Calculated properties

pristine Ru(0001), reaction [C6H5N]H* + AlEt3 → [C6H5N]AlEt2* + C2H6 (AlEt3 = triethylaluminium) at a full inhibitor layer of aniline (bound by aniline → C6H6N* + ½ H2; 1.9 per nm²), 1.57 nm² cell; optB88-vdW//r2SCAN+rVV10 (remark: not checked against measurements); reaction energy from the separated reactants to the adsorbed products: -1.95 eV; net reaction energy with reactants and products at infinite separation: -2.25 eV